Calculated properties

Sc₄Mg₃Fe in P4/mmm by DFT (r2SCAN) (remark: the magnetic order is undecided) → largest atomic moment 2.18 μB, magnetisation 0.00 T, size of the spin polarisation at Fermi level 0.00 %, lead of parallel spins over the best other order 0.0 meV per magnetic atom
Sr₂₃NiNb₄O₃₂ in P1 by DFT (r2SCAN) (remark: the magnetic order is undecided) → largest atomic moment 0.41 μB, magnetisation 0.02 T, lead of parallel spins over the best other order 0.0 meV per magnetic atom
Zr₅B₆ in Cmmm by DFT (r2SCAN) (remark: the magnetic order is undecided) → largest atomic moment 0.10 μB, magnetisation 0.08 T, size of the spin polarisation at Fermi level 33 %, lead of parallel spins over the best other order 4 meV per magnetic atom
Mn₂Pd₇Sn₃ in I4/mmm by DFT (r2SCAN) (remark: the magnetic order is undecided) → largest atomic moment 4.20 μB, magnetisation 0.54 T, size of the spin polarisation at Fermi level 2 %, lead of parallel spins over the best other order 0.0 meV per magnetic atom
Mn₈Ge in Fmmm by DFT (r2SCAN) (remark: the magnetic order is undecided) → largest atomic moment 3.80 μB, magnetisation 0.00 T, size of the spin polarisation at Fermi level 0.00 %
La₄AuTe₃ in Cmmm by r2SCAN+rVV10 (remark: the magnetic order is undecided) → largest atomic moment 0.05 μB, magnetisation 0.03 T, size of the spin polarisation at Fermi level 21 %
ZnMnGeO₄ in Pnma by r2SCAN+U → largest atomic moment 4.24 μB, magnetisation 0.00 T, lead of parallel spins over the best other order -15 meV per magnetic atom
Y₃Ru(PO₄)₄ in P1 by DFT (r2SCAN) (remark: the magnetic order is undecided) → largest atomic moment 3.43 μB, magnetisation 0.22 T, lead of parallel spins over the best other order -6 meV per magnetic atom